First-principles data

## amorphous InGaZnO4 of low density (5.53 g/cm³), O atom (bonded to 1 In, 1 Ga and 1 Zn at 1.82 to 2.05 Å), defect-free, quenched sample 2
LAK on r2SCAN geometries results
remark: such values missed their lab check; a learned potential made the glass
¹⁷O quadrupolar coupling constant C_Q: 4.22 MHz